| crystal | case | method | remark | total-energy difference, final state (relaxed slab, departed species at rest) minus initial state (undisturbed slab, free projectile) [eV] |
|---|---|---|---|---|
| Si(100)-(2×1), with one Cl on each dimer atom | one impact of a neutral 15 eV Ar atom, incident along the normal, aimed at a point 0.1 Å from the middle of the widest gap between the top atoms, on a line that passes 1.90 Å from Si 1.2 Å below the top and 0.15 Å from Si 2.5 Å below the top, slab at 0 K | PBEsol on r2SCAN geometries | not checked against measurements; one trajectory, not a mean | 4.44 |